First-principles data

- InGaZnO₄ (amorphous), Ga atom (bonded to 5 O; 3.93 Å from the defect) at an O vacancy (charge +2; the missing O was bonded to 3 In and 1 Ga; nearest metals Ga at 2.2 Å, In at 2.2 Å, In at 2.3 Å, In at 2.6 Å and Ga at 3.4 Å): r2SCAN (remark: not checked against measurements; a learned potential made the glass; without the cell's charged background, about 0.2 eV higher per unit of positive charge; with the core hole its sign may differ) Ga 1s BE shift (initial state only) vs. mean Ga BE of the defect-free film -0.17 eV, initial-state Ga 1s core-level binding energy shift relative to the same atom in the defect-free structure 0.01 eV